DFT results

We ran WC+SOC on a slab cut parallel to the (001) plane of Au2Al (thickness ≈ 11 Å, Cu substituted for the outermost Au) and found that its electronic density of states near the Fermi level (within about 0.2 eV) is 0.277 states/eV per atom.
We ran r²SCAN+SOC on a (11-20)-oriented surface of hexagonal ScPdSi [P-6m2] (thickness t = 8.4 Å) and found that its electronic density of states near the Fermi level (within about 0.2 eV) is 0.385 states/eV per atom.
We ran HSE06 hybrid DFT on a (110)-oriented surface of tetragonal NiAgAl2 [P4/mmm] (thickness t = 10.2 Å) (remark: doubtful) and found that its electronic density of states near the Fermi level (within about 0.2 eV) is 0.258 states/eV per atom.
We ran DFT-LDA on a slab cut parallel to the (100) plane of MgScHf (thickness ≈ 8 Å, In substituted for the outermost Mg) and found that its electronic density of states near the Fermi level (within about 0.2 eV) is 1.148 states/eV per atom.
When a (100)-oriented surface of tetragonal Hf2TiGe2 [P4/mbm] (thickness t = 10.3 Å) is calculated with SG4, the electronic density of states near the Fermi level (within about 0.2 eV) is 1.064 states/eV per atom.
When monoclinic Ag3In2Sn2 [C2/m] is calculated with HSE06 hybrid DFT, the electronic density of states near the Fermi level (within about 0.2 eV) is 0.281 states/eV per atom.
When trigonal Pt3Cu2 [P-3m1] is calculated with HISS, the electronic density of states near the Fermi level (within about 0.2 eV) is 0.414 states/eV per atom.
We ran AM05 on a (100)-oriented surface of tetragonal YFeSi [P4/nmm] (thickness t = 10.0 Å) and found that its electronic density of states near the Fermi level (within about 0.2 eV) is 0.966 states/eV per atom, its spin polarization P close to the Fermi level is -40.03 % and its largest on-site spin moment is 1.427 Bohr magnetons.